Calculated properties

| Crystal | Space group | Case | Functional | Remark | Result | experiment |
|---|---|---|---|---|---|---|
| CaSe2 | Pnnm, orthorhombic | - | SCAN+rVV10 | - | theoretical Eg (direct) 1.831 eV | - |
| Ni2Rh4WTa | C2, monoclinic | - | hybrid DFT (HSE06) | doubtful: it includes the strain energy of another functional's geometry | formation energy per atom -0.41 eV/atom | - |
| VCo3 | P63/mmc | -3% biaxial strain in the (10-10) plane, other dimensions held | HISS | - | density of states N(E) averaged over approximately EF ± 0.4 eV 0.267 states/eV per atom | - |
| FePd | Pm-3m, cubic | - | DFT (r2SCAN) | not the ground state | density of states N(E) averaged over approximately EF ± 0.2 eV 1.054 states/eV per atom; avg. Fermi velocity vF 3.336 10⁵ m/s; spin polarisation near the Fermi level -76.43 %; largest on-site spin moment 3.303 Bohr magnetons | FePd (CuAu (L1_0) type, ordered, P4/mmm): ordered moment = 2.9 μB (for Fe, extrapolated to 0 K, neutron diffraction and magnetization) |
| Al2CuNi | P4/mmm, tetragonal | +2% (001) biaxial strain, out-of-plane dimension fixed | optB88-vdW | - | density of states N(E) averaged over approximately EF ± 0.2 eV 0.246 states/eV per atom; avg. Fermi velocity vF 9.127 10⁵ m/s; strain energy per atom 8.843 meV/atom; avg. in-plane stress (+ = tension) 5.432 GPa | - |
| PdAuGa2 | P4/mmm | - | DFT (PBEsol) | doubtful | avg. Fermi velocity vF 9.579 10⁵ m/s | - |
| Hg3MgSe4 | C2/m, monoclinic | - | vdW-DF-C09 | - | theoretical E_gap 0.25 eV | - |
| Sn3Pd4Hf | R-3m, rhombohedral | - | PBEsol+SOC | - | density of states N(E) averaged over approximately EF ± 0.2 eV 0.445 states/eV per atom | - |
| K2TaNbO6 | Cm | -1% uniaxial strain along [001] | optB88-vdW | doubtful | direction-averaged hole mass mh (harmonic mean) 1.535 m_0 | - |
| RhCu4Ag4 | I4/mmm | - | HISS | - | density of states N(E) averaged over approximately EF ± 0.2 eV 0.226 states/eV per atom | - |
| Cd3ZnS2Te2 | R3m | -0.5% biaxial strain in the (0001) plane | hybrid DFT (HSE06) | - | theoretical Eg (direct) 0.933 eV; strain energy per atom 0.410 meV/atom; avg. in-plane stress (+ = tension) -0.462 GPa | - |
| Fe2Hf | Fd-3m, cubic | collinear uudd ordering | DFT (PBEsol) | - | density of states N(E) averaged over approximately EF ± 0.2 eV 1.518 states/eV per atom; largest on-site spin moment 0.782 Bohr magnetons; relative energy ΔE (FM start = 0) 111.8 meV per Fe atom | - |
| SiC | P3m1, trigonal | - | rVV10 | - | direction-averaged hole mass mh (harmonic mean) 0.578 m_0 | SiC (6H, P63mc): hole mass = 1 m_e (single overall value) |
| InZnAgPd | F-43m, cubic | - | optB86b-vdW | - | cell volume per atom 16.7 Å³/atom | - |
| AlGaZn4O7 | P63/mmc, hexagonal | - | WC | doubtful: it includes the strain energy of another functional's geometry | formation energy per atom -1.84 eV/atom | - |
| InCd2AgSe4 | I-42m, tetragonal | - | hybrid DFT (HSE06) | - | cell volume per atom 28.7 Å³/atom | - |